First-principles data

crystal; symmetry; theory; result
monoclinic MgPt3In2; P2/m; r²SCAN; "⟨V_Bader⟩(Mg) 5.3 Å^3; ⟨V_Bader⟩(Pt) 22.4 Å^3; ⟨V_Bader⟩(In) 14.8 Å^3"
tetragonal Y9Mg5Ni4; P4/mmm; r²SCAN; "⟨V_Bader⟩(Y) 20.1 Å^3; ⟨V_Bader⟩(Mg) 25.8 Å^3; ⟨V_Bader⟩(Ni) 31.6 Å^3"